Calculated properties

Na2BaSi2O6 (P21) by DFT (r2SCAN) => bulk modulus 62 GPa
fcc Ca (Fm-3m) by phonons alone in PBEsol, at 300 K => electron mean free path at 300 K 13.5 nm
BaAg4Te3 (P4/mmm) by AMSET (on HSE06's bands) => electron mobility in the photodiode 97.1 cm² V⁻¹ s⁻¹, hole drift mobility in the photodiode 25.6 cm² V⁻¹ s⁻¹
MgMn6Sn6 (P6/mmm), (10-10) surface by DFT (r2SCAN) => surface formation energy 0.84 J/m2